{"formula": "Sc₂InN₃", "sg": "Immm", "case": "(010) slab, d_slab = 6.9 Å", "xc": "hybrid DFT (HSE06)", "computed Eg [eV]": 2.3}